DFT results

When W₂As₃ (space group C2/m) is calculated with PET-OMAD-S (machine-learned potential), the volume is 17 A^3/atom.